| compound | symmetry | case | method | density of states within about 0.4 eV of the Fermi energy [states/eV per atom] |
|---|---|---|---|---|
| AlCo3Y2 | R-3m, #166 | - | DFT (r2SCAN) | 1.044 |
| Al3NiTi12 | P4/mmm, #123 | germanium on the aluminum site (Ge_{Al}) (site 2 of 2), substitution level 1/6 | DFT (r2SCAN) | 1.161 |